Simulation summary

[DFT (PBEsol)] anti-ThCr2Si2-type La₂BiO₂, -1.6% biaxial strain in the (001) plane: wavenumber of the lowest-lying optical phonon at the Brillouin zone centre (negative if imaginary) = 64.40 cm⁻¹
[DFT (r2SCAN)] GaAl₆BN₈ [F4̄3m], at 4.5 GPa: wavenumber of the lowest-lying optical phonon at the Brillouin zone centre (negative if imaginary) = 201.6 cm⁻¹, directionally averaged lattice thermal conductivity κL at 300 K = 41.21 W/m·K, κl,avg (300 K, no isotope scattering) = 42.28 W/m·K